crystal  symmetry  theory  orientationally averaged effective hole mass (harmonic average) [m_0]
Pb2SnTiO6  Fm-3m  DFT-PBE  0.504